[MVS] tetragonal NbPt8 (space group I4/mmm, no. 139), V_Pt^0 defect (next to 1 Nb and 11 Pt), 27 atoms per supercell: density of states N(E) averaged over approximately EF ± 0.4 eV = 0.718 states/eV per atom
[r2SCAN-L] trigonal Bi2FeHf3Zr3 (space group P31m, no. 157): density of states N(E) averaged over approximately EF ± 0.4 eV = 0.914 states/eV per atom